{"compound": "SiH3 on the Si-terminated PtSi(011) surface (axes b < a < c) with a precoverage of 10.1 F per nm²", "system": "in-plane cell area 1.58 nm²", "method": "rev-vdW-DF2", "remark": "the surface itself rearranges; the layer rearranges into a lower form than its reference; an adsorbed state may be short-lived; may include a further rebuilding of the surface", "shortest Si–Pt bond length between adsorbate and surface [angstrom]": 2.42, "shortest H–Pt bond length between adsorbate and surface [angstrom]": 1.80, "maximum Si-H bond length within the adsorbate [angstrom]": 1.65}